[DFT-HSE06] CaPtMnSi2 (I-4m2, #119): c13 = 76.70 GPa, c33 = 184.1 GPa, c44 = 67.40 GPa, largest local spin magnetic moment μ_spin = 4.018 μB, ν (Hill average) = 0.268, polycrystalline longitudinal elastic wave velocity v_l = 5.228 km s⁻¹
[DFT-PBEsol] KLaIn2I6 (R3, #146): c13 = 9.11 GPa, c33 = 10.81 GPa, c44 = 3.74 GPa, ν (Hill average) = 0.404, polycrystalline longitudinal elastic wave velocity v_l = 1.836 km s⁻¹, polycrystalline transverse sound velocity = 0.736 km s⁻¹
[DFT-PBEsol] Fe3Co4Ge2 (P-3m1): c13 = 120.7 GPa, c33 = 393.3 GPa, c44 = 77.30 GPa, largest local spin magnetic moment μ_spin = 2.781 μB, ν (Hill average) = 0.321, polycrystalline longitudinal elastic wave velocity v_l = 6.048 km s⁻¹
[DFT-PBEsol] YInSbAsO8 (I-4m2, #119): c13 = 103.7 GPa, c33 = 285.2 GPa, c44 = 53.48 GPa, ν (Hill average) = 0.336, polycrystalline longitudinal elastic wave velocity v_l = 6.161 km s⁻¹, polycrystalline transverse sound velocity = 3.061 km s⁻¹
[DFT-PBEsol] Ag2GaBS4 (I-4, #82): c13 = 73.06 GPa, c33 = 101.3 GPa, c44 = 21.76 GPa, ν (Hill average) = 0.376, polycrystalline longitudinal elastic wave velocity v_l = 4.919 km s⁻¹, polycrystalline transverse sound velocity = 2.193 km s⁻¹
[DFT-PBEsol] BaEu3Zn2 (P4mm, #99): c13 = 14.53 GPa, c33 = 27.55 GPa, c44 = 17.81 GPa, largest local spin magnetic moment μ_spin = 6.937 μB, ν (Hill average) = 0.214, polycrystalline longitudinal elastic wave velocity v_l = 2.579 km s⁻¹
[DFT-PBEsol] YHfRuAg (P4mm): c13 = 90.88 GPa, c33 = 147.6 GPa, c44 = 45.03 GPa, direction-averaged Drude plasma frequency = 4.546 eV, ω_p (basal plane) = 4.569 eV, intraband plasma energy for polarisation parallel to the c axis = 4.500 eV
[DFT-PBEsol] CuIn4AlTe8 (P-42m, #111): c13 = 23.17 GPa, c33 = 43.01 GPa, c44 = 21.92 GPa, ν (Hill average) = 0.271, polycrystalline longitudinal elastic wave velocity v_l = 2.948 km s⁻¹, polycrystalline transverse sound velocity = 1.653 km s⁻¹
[DFT-PBEsol] AlBPSb (P3m1, #156): c13 = 33.24 GPa, c33 = 224.8 GPa, c44 = 41.67 GPa, ν (Hill average) = 0.234, theoretical Vickers hardness (H_v, empirical model) = 8.864 GPa, polycrystalline longitudinal elastic wave velocity v_l = 6.418 km s⁻¹
[DFT (LDA)] CsRbK2OI2 (I4mm): c13 = 6.97 GPa, c33 = 32.73 GPa, c44 = 1.48 GPa, ν (Hill average) = 0.345
[GAM] NaIrSe2 (P-3m1, #164): c13 = 27.90 GPa, c33 = 63.16 GPa, c44 = 18.96 GPa, ν (Hill average) = 0.267, polycrystalline longitudinal elastic wave velocity v_l = 3.571 km s⁻¹, polycrystalline transverse sound velocity = 2.013 km s⁻¹
[DFT-PBEsol] Sr3AsIBr2 (P4/mmm, #123): c13 = 8.65 GPa, c33 = 81.58 GPa, c44 = 12.85 GPa, ν (Hill average) = 0.247, polycrystalline longitudinal elastic wave velocity v_l = 3.661 km s⁻¹, polycrystalline transverse sound velocity = 2.123 km s⁻¹
[DFT-PBEsol] LiMg2GaS4 (I-42m, #121): c13 = 45.69 GPa, c33 = 64.94 GPa, c44 = 29.81 GPa, ν (Hill average) = 0.333, polycrystalline longitudinal elastic wave velocity v_l = 5.567 km s⁻¹, polycrystalline transverse sound velocity = 2.784 km s⁻¹
[DFT-PBEsol] CdZn5Te6 (R3m, #160): c13 = 28.58 GPa, c33 = 91.36 GPa, c44 = 18.36 GPa, ν (Hill average) = 0.305, polycrystalline longitudinal elastic wave velocity v_l = 3.652 km s⁻¹, polycrystalline transverse sound velocity = 1.935 km s⁻¹
[DFT-PBEsol] CaB2HfO6 (R-3c): c13 = 76.29 GPa, c33 = 151.8 GPa, c44 = 27.80 GPa, ν (Hill average) = 0.327, polycrystalline longitudinal elastic wave velocity v_l = 6.069 km s⁻¹, polycrystalline transverse sound velocity = 3.080 km s⁻¹
[DFT-PBEsol] kesterite Ag2ZnSiSe4: c13 = 53.48 GPa, c33 = 71.15 GPa, c44 = 20.56 GPa, ν (Hill average) = 0.371, polycrystalline longitudinal elastic wave velocity v_l = 3.921 km s⁻¹, polycrystalline transverse sound velocity = 1.777 km s⁻¹
[PBEsol+D3] NaAlSe2 (R-3m): c13 = 24.87 GPa, c33 = 89.98 GPa, c44 = 32.51 GPa, ν (Hill average) = 0.218, polycrystalline longitudinal elastic wave velocity v_l = 4.953 km s⁻¹, polycrystalline transverse sound velocity = 2.973 km s⁻¹
[DFT (LDA)] NaGeP (R3m, #160): c13 = 18.07 GPa, c33 = 68.40 GPa, c44 = 17.37 GPa, ν (Hill average) = 0.233, polycrystalline longitudinal elastic wave velocity v_l = 4.973 km s⁻¹, polycrystalline transverse sound velocity = 2.933 km s⁻¹
[HSE12s] ZrIr2Zn (P4/mmm, #123): c13 = 200.0 GPa, c33 = 297.6 GPa, c44 = 112.4 GPa, ν (Hill average) = 0.327, polycrystalline longitudinal elastic wave velocity v_l = 4.830 km s⁻¹, polycrystalline transverse sound velocity = 2.451 km s⁻¹
[DFT-HSE06] HfPtPdAg (I-4m2, #119): c13 = 151.5 GPa, c33 = 278.9 GPa, c44 = 99.67 GPa, ν (Hill average) = 0.316, polycrystalline longitudinal elastic wave velocity v_l = 4.389 km s⁻¹, polycrystalline transverse sound velocity = 2.278 km s⁻¹
[DFT-PBEsol] Mg2CdZn2O5 (I-4m2, #119): c13 = 114.1 GPa, c33 = 145.2 GPa, c44 = 53.74 GPa, ν (Hill average) = 0.372, polycrystalline longitudinal elastic wave velocity v_l = 5.932 km s⁻¹, polycrystalline transverse sound velocity = 2.680 km s⁻¹
[DFT-PBEsol] Mg4Mn4Sn3Ge (I4mm, #107): c13 = 43.74 GPa, c33 = 136.5 GPa, c44 = 21.87 GPa, ω_max(Γ) of the simulation cell = 279.9 cm^-1, largest local spin magnetic moment μ_spin = 2.276 μB, ν (Hill average) = 0.307
[DFT-PBEsol] Hg2Zn4S3Se3 (P3m1, #156): c13 = 43.28 GPa, c33 = 118.2 GPa, c44 = 20.89 GPa, ν (Hill average) = 0.336, polycrystalline longitudinal elastic wave velocity v_l = 3.989 km s⁻¹, polycrystalline transverse sound velocity = 1.982 km s⁻¹
[DFT-PBEsol] TiSi3C4 (R3m): c13 = 84.37 GPa, c33 = 454.0 GPa, c44 = 32.06 GPa, ν (Hill average) = 0.318
[DFT-PBEsol] ZrAuZn (I4mm): c13 = 125.6 GPa, c33 = 159.8 GPa, c44 = 76.98 GPa, direction-averaged Drude plasma frequency = 5.357 eV, ω_p (basal plane) = 5.556 eV, intraband plasma energy for polarisation parallel to the c axis = 4.938 eV
[DFT-PBEsol] RbIBr2 (R-3m): c13 = 5.35 GPa, c33 = 17.22 GPa, c44 = 5.61 GPa, ν (Hill average) = 0.321, polycrystalline longitudinal elastic wave velocity v_l = 1.946 km s⁻¹, polycrystalline transverse sound velocity = 1.000 km s⁻¹
[DFT (LDA)] ScTaO4 (I-4m2, #119): c13 = 132.0 GPa, c33 = 196.8 GPa, c44 = 31.34 GPa, ν (Hill average) = 0.363, polycrystalline longitudinal elastic wave velocity v_l = 6.484 km s⁻¹, polycrystalline transverse sound velocity = 3.005 km s⁻¹
[DFT-PBEsol] TaCo2Al (P4/mmm): c13 = 161.2 GPa, c33 = 330.3 GPa, c44 = 127.2 GPa, ν (Hill average) = 0.299, polycrystalline longitudinal elastic wave velocity v_l = 5.694 km s⁻¹, polycrystalline transverse sound velocity = 3.051 km s⁻¹
[DFT-PBEsol] Hf2GaC (R-3m, #166): c13 = 77.53 GPa, c33 = 251.6 GPa, c44 = 90.30 GPa, direction-averaged Drude plasma frequency = 4.473 eV, ω_p (basal plane) = 5.109 eV, intraband plasma energy for polarisation parallel to the c axis = 2.793 eV
[DFT-PBEsol] La2SbSe (P4/mmm): c13 = 15.37 GPa, c33 = 170.9 GPa, c44 = 19.80 GPa, direction-averaged Drude plasma frequency = 3.769 eV, ω_p (basal plane) = 3.691 eV, intraband plasma energy for polarisation parallel to the c axis = 3.921 eV
[DFT-PBEsol] CuAl2PSe2 (I-4m2): c13 = 62.87 GPa, c33 = 104.9 GPa, c44 = 42.61 GPa, ν (Hill average) = 0.315, polycrystalline longitudinal elastic wave velocity v_l = 5.498 km s⁻¹, polycrystalline transverse sound velocity = 2.860 km s⁻¹
[DFT-PBEsol] MgLaPtAu (R3m, #160): c13 = 65.50 GPa, c33 = 107.8 GPa, c44 = 34.71 GPa, direction-averaged Drude plasma frequency = 4.562 eV, ω_p (basal plane) = 5.052 eV, intraband plasma energy for polarisation parallel to the c axis = 3.374 eV